- Al2BaIn2Ir (Pmc2_1, no. 26): r2SCAN+SOC (remark: doubtful: it includes the strain energy of another functional's geometry) ΔE_mix vs. Pmma BaIrIn4 and Pmma BaIrAl4 75.47 meV per atom